Simulation summary

When monoclinic MnFeAlAs (P2₁) is calculated with LDA (remark: doubtful: it includes the strain energy of another functional's geometry), the ΔEf is -0.27 eV per atom. When MoFePt2 (Pmmm) is calculated with PBEsol, the ΔEf is -0.25 eV per atom. We ran PET-MAD-S 1.6 (machine-learned potential) on monoclinic HfMo₂N₃ (C2/m) (ordering with C2/m symmetry, 50% of pairs unlike) and found that its ΔEf is -0.91 eV per atom. When rhombohedral MgCdSSe (R3m) is calculated with r2SCAN+D3(BJ) (remark: doubtful: it includes the strain energy of another functional's geometry), the ΔEf is -1.16 eV per atom. We ran PBE on monoclinic Ta₂S₅ (P2/m) and found that its ΔEf is -0.62 eV per atom. When Zn3SeTe2 (Imm2) is calculated with SevenNet-0 (machine-learned potential), the ΔEf is -0.56 eV per atom. When orthorhombic InVO₄ (Cmmm) is calculated with PBE, the ΔEf is -1.86 eV per atom. We ran MACE-MPA-0 (machine-learned potential) on rhombohedral In₃AlP₄ (R3m) and found that its ΔEf is -0.31 eV per atom.